compound; case; theory; result
In + W system (two neutral atoms in free space); lowest electronic state identified; scalar-relativistic r2SCAN; "energy of the highest occupied orbital at an internuclear distance of 0.9 Å -4.25 eV; energy of the highest occupied orbital at an internuclear distance of 1 Å -4.61 eV; energy of the highest occupied orbital at an internuclear distance of 1.1 Å -4.76 eV; energy of the highest occupied orbital at an internuclear distance of 1.2 Å -4.60 eV; energy of the highest occupied orbital at an internuclear distance of 1.3 Å -4.70 eV; energy of the highest occupied orbital at an internuclear distance of 1.4 Å -4.74 eV"
an isolated pair of neutral Sb and Re atoms; lowest electronic state found; scalar-relativistic r2SCAN; "energy of the highest occupied orbital at an internuclear distance of 0.9 Å -5.24 eV; energy of the highest occupied orbital at an internuclear distance of 1 Å -5.26 eV; energy of the highest occupied orbital at an internuclear distance of 1.1 Å -5.18 eV; energy of the highest occupied orbital at an internuclear distance of 1.2 Å -5.09 eV; energy of the highest occupied orbital at an internuclear distance of 1.3 Å -5.01 eV; energy of the highest occupied orbital at an internuclear distance of 1.4 Å -4.51 eV"
O + Pd system (two neutral atoms in free space); lowest electronic state identified; scalar-relativistic r2SCAN; "energy of the highest occupied orbital at an internuclear distance of 0.2 Å -5.74 eV; energy of the highest occupied orbital at an internuclear distance of 0.25 Å -5.14 eV; energy of the highest occupied orbital at an internuclear distance of 0.3 Å -4.52 eV; energy of the highest occupied orbital at an internuclear distance of 0.35 Å -4.72 eV; energy of the highest occupied orbital at an internuclear distance of 0.4 Å -4.79 eV; energy of the highest occupied orbital at an internuclear distance of 0.45 Å -4.62 eV"
an isolated pair of neutral Li and Br atoms; lowest electronic state found; scalar-relativistic r2SCAN; "energy of the highest occupied orbital at an internuclear distance of 0.8 Å -4.44 eV; energy of the highest occupied orbital at an internuclear distance of 0.9 Å -4.32 eV; energy of the highest occupied orbital at an internuclear distance of 1 Å -4.19 eV; energy of the highest occupied orbital at an internuclear distance of 1.1 Å -4.40 eV; energy of the highest occupied orbital at an internuclear distance of 1.2 Å -4.98 eV; energy of the highest occupied orbital at an internuclear distance of 1.3 Å -5.58 eV"